DFT results

r2SCAN+rVV10 run on AcRbS2 (R-3m, no. 166), (10-14) surface finished: surface energy = 0.5 J m-2
r2SCAN run on Fe6MnGe6 (P6/mmm, no. 191) finished: E_form = 0.0 eV/atom
r2SCAN run on W8Sr24PN31 (Cm, no. 8), (001) surface finished: surface energy = 0.8 J m-2
r2SCAN+rVV10 run on Be2GeSiAs4 (Cc, no. 9) finished: theoretical density = 4.53 g/cm^3, E_coh per atom = 3.87 eV/atom
r2SCAN run on InGaN2 (Pmc21) finished: rigidity modulus = 78 GPa, Young's modulus = 202 GPa
r2SCAN+rVV10 run on Ti2TaBi (P4/nmm) finished: E_form = 0.0 eV/atom
r2SCAN+rVV10 run on Pt2AgSe3 (P-3m1, no. 164) finished: bulk modulus = 72 GPa
r2SCAN+rVV10 run on Mg (Fd-3m, no. 227) finished: theoretical density = 1.74 g/cm^3, ΔE vs. competing phases = 80 meV atom⁻¹, E_coh per atom = 1.74 eV/atom, density of states at the Fermi energy = 0.32 per eV per atom [measured: Mg (P63/mmc): density 1.738 g/cm³ (at STP); Mg (hcp, P63/mmc): cohesive energy 35.6 kcal/mol, or 1.54 eV per atom (heat of sublimation)]
r2SCAN run on Mo2N (P63/mmc), (10-16) surface finished: work function = 4.2 eV [measured: Mo2N (phase not stated): work function 5.33 eV]
HSE06+D3 run on BeBaTe2 (I-42d, no. 122) finished: net magnetic moment μ = 0.0 μ_B/atom
r2SCAN run on Al4La3BaO12 (Im-3m, no. 229), (100) surface finished: surface energy = 1.4 J m-2
r2SCAN+rVV10 run on AuBaC6 (R-3m, no. 166) finished: net magnetic moment μ = 0.0 μ_B/atom
HSE06 run on ZrMgGd2O6 (P21/c, no. 14) finished: clamped-ion dielectric permittivity ε(∞) = 4.00, lowest zone-center optical phonon frequency = 79 1/cm, frequency of the highest optical mode at the Γ point (LO–TO splitting included) = 685 1/cm
r2SCAN+rVV10 run on RbAlTe2 (I-42d), (211) surface finished: surface energy = 0.4 J m-2
r2SCAN, against HSE06's band edges run on AgInGeS4 (Pna21), Ga on Ge's site finished: energy separation between the deepest defect level and the nearest band edge = 0.75 eV, acceptor ionization energy = 0.75 eV, classical energy barrier to non-radiative capture at the defect = 1.88 eV, acceptor-related emission peak energy = 1.54 eV
r2SCAN run on Ir24Y8B5 (Pm-3m, no. 221), neutral yttrium vacancy (V_Y) finished: net moment change per monovacancy (ΔM_vac) = 0.00 Bohr magnetons